formula  symmetry  case  functional  calculated lowest direct band-gap energy E_dir [eV]
orthorhombic SrHN  Cmcm  (0 1 0) surface plane, 12.6 Å film  HISS  2.152